First-principles data

According to DFT-r2SCAN, Mg2Zn2InNS4 (space group No. 156) has a shear modulus of 43 GPa and a Young's modulus of elasticity of 111 GPa.

According to DFT-r2SCAN, sodium lanthanum oxide (space group No. 141) has a shear modulus of 36 GPa and a Young's modulus of elasticity of 94 GPa.

According to DFT-r2SCAN, ScB3 (space group Pmma) has a shear modulus of 169 GPa and a Young's modulus of elasticity of 392 GPa.

According to DFT-r2SCAN, beta-cobalt aluminide has a shear modulus of 137 GPa and a Young's modulus of elasticity of 327 GPa. In the lab, it shows a Young's modulus of 294 GPa (B2).

At the DFT-r2SCAN level, KTO (space group No. 221) shows a shear modulus of 135 GPa and a Young's modulus of elasticity of 334 GPa. Experimentally, it has a shear modulus of 124 GPa and a Young's modulus of 316 GPa.

According to DFT-r2SCAN, Y3Ni2IrAl3 (space group No. 189) has a shear modulus of 31 GPa and a Young's modulus of elasticity of 85 GPa.

At the DFT-r2SCAN level, TmNi2RuBe2 (space group Cmmm) shows a shear modulus of 82 GPa and a Young's modulus of elasticity of 210 GPa.

According to DFT-r2SCAN, NiZnAl2 (space group No. 62) has a shear modulus of 53 GPa and a Young's modulus of elasticity of 138 GPa.

According to DFT-r2SCAN, Sc3MnO (space group Pm-3m) has a shear modulus of 54 GPa and a Young's modulus of elasticity of 137 GPa.

According to DFT-r2SCAN, Ti2Be (space group No. 140) has a shear modulus of 45 GPa and a Young's modulus of elasticity of 121 GPa.

According to r2SCAN+rVV10, K4InBr4Cl (space group I4/m) has a shear modulus of 8 GPa and a Young's modulus of elasticity of 22 GPa.

According to DFT-r2SCAN, Ti3Si (space group No. 86) has a shear modulus of 71 GPa and a Young's modulus of elasticity of 182 GPa.